First-principles data

compound, case, theory, remark, result
polar orthorhombic (Pca21) ZrO2 with Be on 3.12% of the cation sites and compensating vacancies on 1.56% of the O sites, "stress-free, one quasi-random Zr31BeO63 cell", r2SCAN meta-GGA, -, mean static permittivity (at fixed strain) 27.1; static permittivity along the long axis a (at fixed strain) 22.0; static permittivity along b (at fixed strain) 28.3; static permittivity along the polar axis c (at fixed strain) 31.1
rutile TiO2, "(001) film clamped to the lattice of IrO2, space group P42/mnm, the ideal rutile cell's axes a ≤ b, single domain at 0 K and fixed strain", r2SCAN+rVV10 with PBEsol's Born charges and ε∞, this method missed its lab check; undoped rutile TiO2 comes out much too soft, mean static permittivity 191; static permittivity normal to the film 252; static permittivity along a 161; static permittivity along b 161; static permittivity along c 252
(100)-oriented TiO2/GeO2 superlattice in the rutile structure, "7/1 periodicity in cation planes, lattice fixed at its zero-stress parameters, space group P2/m, directions as in ideal rutile, single domain at T = 0 K", DFT-LDA, the same calculation in r2SCAN+rVV10 missed its lab check; undoped rutile TiO2 comes out much too soft, mean static permittivity 140; static permittivity normal to the layers 75.0; static permittivity along a 75.0; static permittivity along b 101; static permittivity along c 245
monoclinic P21/c ZrO2 doped with 6.25% Si on the cation sites, "εxx = εyy = 0% referred to the polar phase's (001) plane, this phase's own lowest-energy orientation, one SQS realization, Zr30Si2O64", DFT-LDA, not checked against measurements, "mean static permittivity (at fixed strain) 18.8; static permittivity normal to the film (at fixed strain, with its long axis along the film's normal and its twofold axis in the film's plane) 16.8; mean optical permittivity 5.15; lowest principal static permittivity (at fixed strain) 16.5; middle principal static permittivity (at fixed strain) 18.1; highest principal static permittivity (at fixed strain) 21.7"
polar Pca2₁ HfO2 containing Sc on 6.25% of cation sites together with compensating O-site vacancies on 1.56% of O sites, "(001) film, equibiaxial strain +3%, one SQS realization, cell contents Hf30Sc2O63", r2SCAN+rVV10, not checked against measurements, mean static permittivity (at fixed strain) 24.7; static permittivity normal to the film (at fixed strain) 25.2; mean optical permittivity 4.67; static permittivity along the long axis a (at fixed strain) 20.3; static permittivity along b (at fixed strain) 28.6; static permittivity along the polar axis c (at fixed strain) 25.2
monoclinic P21/c HfO2 doped with 12.5% Ce on the cation sites, "εxx = εyy = +2% referred to the polar phase's (001) plane, this phase's own lowest-energy orientation, one SQS realization, Hf28Ce4O64", DFT (PBEsol), not checked against measurements, "mean static permittivity (at fixed strain) 20.1; static permittivity normal to the film (at fixed strain, with its long axis in the film's plane and its twofold axis in the film's plane) 22.7; mean optical permittivity 5.25; lowest principal static permittivity (at fixed strain) 17.4; middle principal static permittivity (at fixed strain) 20.2; highest principal static permittivity (at fixed strain) 22.8"
polar Pca2₁ Hf0.5Zr0.5O2 containing Ba on 3.12% of cation sites together with compensating O-site vacancies on 1.56% of O sites, "(111) film, equibiaxial strain -2%, one SQS realization, cell contents Zr16Hf15BaO63", r2SCAN meta-GGA, not checked against measurements, mean static permittivity (at fixed strain) 22.9; static permittivity normal to the film (at fixed strain) 24.5; mean optical permittivity 4.87; static permittivity along the long axis a (at fixed strain) 20.0; static permittivity along b (at fixed strain) 23.6; static permittivity along the polar axis c (at fixed strain) 25.2
polar orthorhombic (Pca21) HfO2 with Er on 6.25% of the cation sites and compensating vacancies on 1.56% of the O sites, "(001) film at 0% biaxial strain, one quasi-random Hf30Er2O63 cell", r2SCAN meta-GGA, not checked against measurements, mean static permittivity (at fixed strain) 21.6; static permittivity normal to the film (at fixed strain) 22.6; mean optical permittivity 4.65; static permittivity along the long axis a (at fixed strain) 19.1; static permittivity along b (at fixed strain) 23.1; static permittivity along the polar axis c (at fixed strain) 22.6
tetragonal (P42/nmc) Hf0.5Zr0.5O2 with Sr on 3.12% of the cation sites and compensating vacancies on 1.56% of the O sites, "clamped to the polar phase's (111) plane at +3% biaxial strain, in its own lowest orientation, one quasi-random Zr16Hf15SrO63 cell", DFT-LDA, "the same calculation in r2SCAN+rVV10 missed its lab check; the tetragonal cell is distorted, and is tetragonal only on average", "mean static permittivity (at fixed strain) 27.0; static permittivity normal to the film (at fixed strain, with its fourfold axis at about 55° to the film's normal) 26.0; lowest principal static permittivity (at fixed strain) 19.6; middle principal static permittivity (at fixed strain) 29.4; highest principal static permittivity (at fixed strain) 32.0"
perovskite phase of CaZrO3, "(110) film coherently strained by 0% in plane, P-1, pseudocubic frame with a ≤ b, monodomain at 0 K and fixed strain", DFT-LDA, not checked against measurements, mean static permittivity 39.8; static permittivity normal to the film 47.6; static permittivity along a 62.0; static permittivity along b 28.6; static permittivity along c 28.7
anatase-phase TiO2 with 2 Er substituted for Ti and 1 O atom removed in a cell of 8 formula units, "lowest-energy configuration found, relaxed to zero stress, space group P1, parent anatase axes with a ≤ b, single domain at 0 K and constant strain", DFT-LDA, the same calculation in r2SCAN+rVV10 missed its lab check; the anatase cell is probably only metastable; the anatase cell is partly reconstructed, mean static permittivity 19.2; static permittivity along a 15.9; static permittivity along b 21.9; static permittivity along c 19.8
monoclinic P21/c ZrO2 doped with 6.25% Te on the cation sites, "0 GPa, Zr30Te2O64 quasirandom supercell, single configuration", HSE06 hybrid DFT, -, mean static permittivity (at fixed strain) 20.0; lowest principal static permittivity (at fixed strain) 17.2; middle principal static permittivity (at fixed strain) 21.0; highest principal static permittivity (at fixed strain) 21.8